First-principles data

Calculations on an O atom (in C2H6HfO2; bonded to C and Hf; accepting an H bond from O; one of 2 alike) of the adsorbed product of the step O-H* + O-Hf(OMe)3* → (O)2Hf(OMe)2* + MeOH (earlier: Hf(OMe)4 monomer binds at O-H and loses OMe as MeOH) on amorphous SiO$_{2}$ surface with OH at an areal density of 4.1 nm⁻² (surface concentration Γ = 0.69 nm⁻²) with r2SCAN ΔSCF on r2SCAN+rVV10 geometries (remark: not checked against measurements; one small patch, and a learned potential made the glass; the surface is metastable, as it has a lower form; the product may have lower forms) yield a change in oxygen 1s binding energy from that of oxygen bonded to carbon and hafnium in hafnium(IV) methoxide vapour of 0.59 eV, an initial-state part of the O 1s shift (relative to O bonded to C and Hf in gaseous Hf(OMe)4) of 1.17 eV and a final-state (screening) part of the O 1s shift (relative to O bonded to C and Hf in gaseous Hf(OMe)4) of -0.58 eV.
Calculations on an O atom (of a hydroxyl; neighbours Ga at 1.83 Å (which has 4 O); H at 0.969 Å; 0.97 Å from the defect) at interstitial H (charge -1; as a hydroxyl; nearest metals Ga at 2.3 Å, Ga at 2.8 Å, In at 3.3 Å, In at 3.3 Å and In at 3.6 Å) in amorphous InGaZnO$_{4}$ generated with a cooling rate of 270 K/ps with HSE06 ΔSCF on r2SCAN geometries (remark: a learned potential made the glass; metals trap two of the electrons, and in HSE06 such forms are almost never as stable as charge +1; without the cell's charged background, about 0.2 eV higher per unit of positive charge) yield an oxygen 1s core-level binding energy minus its mean value in the film without defects of 0.66 eV.
Calculations on a vacancy of Si next to interstitial H in HfSiO4 in I41/amd (charge -3, atom: O with 2 Hf at 1.92 to 2.01 Å, 1.7 Å from the defect) with HSE06 ΔSCF on r2SCAN geometries (remark: such values missed their lab check) yield an O 1s BE shift vs. pristine crystal of -3.30 eV.
Calculations on an O atom (bonded to 3 Al at 1.76 to 1.80 Å; bonded to the added Al; 2.0 Å into the amorphous Al2O3 from the electrode's outer plane) at Al on Ta's site (0.3 Å outside the electrode's outer plane) in a stack of amorphous Al2O3 between TaN(001) electrodes with 4.8 more O per nm² with PBEsol ΔSCF on r2SCAN geometries (remark: atoms' shifts narrowly missed their lab check; one small model of the interface; the stack has a lower, rebuilt form) yield an O 1s core-level shift (CLS) referenced to the same atom in the defect-free cell of 0.62 eV, an initial-state term of ΔE$_{B}$(O 1s) relative to the same atom in the defect-free model of 0.21 eV and a core-hole screening contribution to the O 1s shift with respect to the same atom in the absence of the defect of 0.41 eV.
With LAK ΔSCF on r2SCAN geometries, we obtain for an O atom (of a hydroxyl; neighbours Ga at 1.90 Å (which has 4 O), Ga at 1.97 Å (5 O); H at 0.971 Å; 0.97 Å from the defect) at interstitial H (charge +1; as a hydroxyl; nearest metals Ga at 2.4 Å, Ga at 2.4 Å, Zn at 2.4 Å, Ga at 2.7 Å and Zn at 2.8 Å) in a-In–Ga–Zn–O with cation ratio In:Ga:Zn = 1:2:1 (remark: a learned potential made the glass; without the cell's charged background, about 0.2 eV higher per unit of positive charge) an oxygen 1s core-level binding energy minus its mean value in the film without defects of 2.12 eV.
Calculations on an O atom (neighbours In at 2.16 Å (which has 5 O), In at 2.19 Å (5 O), In at 2.24 Å (5 O); 2.52 Å from the defect) at an O vacancy holding one H (charge -1; as H on metal; the missing O was bonded to 3 In; nearest metals In at 1.4 Å, In at 1.9 Å, In at 2.3 Å, In at 3.1 Å and In at 3.8 Å) in amorphous form of In$_{2}$O$_{3}$ with LAK ΔSCF on r2SCAN geometries (remark: not checked against measurements; a learned potential made the glass; metals trap two of the electrons, and in HSE06 such forms are almost never as stable as charge +1; without the cell's charged background, about 0.2 eV higher per unit of positive charge) yield an oxygen 1s core-level binding energy minus its mean value in the film without defects of -1.23 eV.
Calculations on an O atom (in C12H27HfO3; bonded to C and Hf) of the adsorbed product of the step O-H* + Hf(OtBu)4 → O-Hf(OtBu)3* + tBuOH on hydroxylated monoclinic HfO2(-111), with 2.3 terminal OH and 2.3 bridging OH per nm² (coverage 0.76 per nm²) with r2SCAN ΔSCF on r2SCAN+rVV10 geometries (remark: not checked against measurements; the product may have lower forms) yield a core-level O 1s binding-energy shift (relative to O bonded to C and Hf in gaseous Hf(OtBu)4) of -0.07 eV, an initial-state part of the O 1s shift (relative to O bonded to C and Hf in gaseous Hf(OtBu)4) of 0.89 eV and a final-state (screening) part of the O 1s shift (relative to O bonded to C and Hf in gaseous Hf(OtBu)4) of -0.96 eV.
Calculations on a Cu atom occupying a Zn lattice site adjacent to H in an interstitial position in wurtzite ZnO (charge 0, atom: O with 3 Zn at 1.94 Å and 1 Cu at 2.28 Å, 2.3 Å from the defect) with PBEsol ΔSCF on r2SCAN geometries (remark: such values missed their lab check) yield an O 1s BE shift vs. pristine crystal of -0.56 eV.